Calculated properties

formula  symmetry  system  theory  remark  result
TiMnSb  Pnma  (010) surface plane, 7.6 Å thick film  PET-OMat-S (machine-learned potential)  -  surface formation energy 1.2 J m⁻²
Y2Rh3Cu  R-3m  -  DFT-r2SCAN  -  lattice constant a 5.402 Å; cell parameter along the c axis 12.25 Å
C40 TiSi₂  P6₂22  Cd substitutional on Si (Cd_Si), 16.7% Cd-doped  DFT (LDA)  -  density of states N(E) averaged over approximately E_F ± 0.4 eV 0.675 states/eV per atom
ZnGaSnSb₃  Imm2  -  MS-B86bl  -  density of states N(E) averaged over approximately E_F ± 0.4 eV 0.095 states/eV per atom
Sc₂VNi₉  P4/mmm  Cr substitutional on vanadium (Cr_V), sublattice concentration 1/4  DFT-r2SCAN  -  density of states N(E) averaged over approximately E_F ± 0.4 eV 0.702 states/eV per atom
Cu₂CdSiS₃Se  Cm  (010) surface plane, 7.7 Å thick film  PET-OMat-S (machine-learned potential)  -  surface formation energy 0.4 J m⁻²
Co₃Ni₄Cu  P2/m  -  DFT-PBEsol  -  density of states N(E) averaged over approximately E_F ± 0.4 eV 1.268 states/eV per atom; spin polarization near E_F -64.34 %; maximum atom-resolved spin moment 1.652 Bohr magnetons
Ti5V3C2N2  Cm  (010) surface, 6.8 Å film  r2SCAN+rVV10  -  computed VBM–CBM gap 0.0 eV
MnBi₂S₄  I4₁/amd  -  DFT-HSE06  -  computed width of the largest electronic gap close to E_F 2.312 eV; computed energy gap between occupied and unoccupied states 2.312 eV; maximum atom-resolved spin moment 4.504 Bohr magnetons
V2CrMn  Fm-3m  neutral V-on-Cr antisite, 32-atom cell  DFT-r2SCAN  -  average outward displacement of the defect's nearest neighbors 0.024 Å; largest displacement of a host atom 0.024 Å
LaFeSi₂  Cmcm  (100) surface plane, 10.3 Å thick film  BEEF-vdW  doubtful: it includes the strain energy of another functional's geometry  surface formation energy 1.7 J m⁻²
Mo₃S₅Te  -  two-dimensional (2D) nanosheet  HSEsol  doubtful  electron affinity 3.6 eV
RhPt₂Cu₅  I4/mmm  neutral Rh-on-Cu antisite (Rh_Cu) (next to 6 Cu, 4 Pt and 2 Rh), 32 atoms per supercell, pure elements as reference  MACE-MPA-0 (machine-learned potential)  -  E_f 0.2 eV
Sc₄AsSb₂Bi  P2/m  neutral Bi-on-Sc antisite (Bi_Sc) (next to 1 As, 2 Bi and 3 Sb), supercell size: 32 atoms  DFT-PBEsol  -  density of states N(E) averaged over approximately E_F ± 0.4 eV 0.235 states/eV per atom
Be₄CdTe₅  I4̄m2  (100) surface plane, 8.1 Å thick film  DFT-PBEsol  -  surface formation energy 0.4 J m⁻²
ordered Y₃Ag₂Al₀.₅Ga₀.₅  I4/mmm  -  PET-OMat-S (machine-learned potential)  -  E_f -0.4 eV/atom